Formula	Symmetry	System	experiment	Theory	Remark	Work function φ [eV]
epsilon-Ag₃Sn	-	(100) slab, 7.3 Å thick	-	PBE+D3	-	4.41
TiCoSi	Pnma, no. 62	(010) slab, 3.7 Å thick	-	DFT-PBE	-	4.39
2H Cu₃Al martensite	-	(100) slab, 8.3 Å thick	-	r2SCAN+D4	-	4.87
Fe₂Ni	-	thin (10-10)-oriented layer, roughly 10 Å in thickness, a {211} face of the cubic parent, outermost iron substituted with ruthenium	-	DFT-PBE	-	4.74
PtNiGe₂	Pmc2₁, no. 26	(010) slab, 11.9 Å thick	-	DFT-PBE	-	4.57
Fe5CoNi4	P2/m	(110) surface, 8.5 Å film	-	WC	-	4.17
BiSbTe3	-	Sn substituting for Sb in a sheet, 1 in 4	-	DFT-PBE	doubtful	4.87
hcp lanthanum	P6₃/mmc, no. 194	(0001) slab, 6.0 Å thick	La (A3 (hexagonal), P63/mmc): work function 3.3 eV (thermionic emission)	rev-vdW-DF2	-	3.41
Ni2Cu3	C2/m	(100) surface, 10.8 Å film	-	DFT-PBEsol	-	4.94
CuAl₄	Immm, no. 71	(001) slab, 7.0 Å thick	-	revPBE	-	3.93
AuCu	-	thin (110)-oriented layer, around 10 angstroms thick, outermost gold swapped out for nickel	-	DFT-PBE	-	4.72
NbC (niobium(IV) carbide)	-	thin (110)-oriented layer, thickness ≈ 13 Å	-	RPBE	-	3.70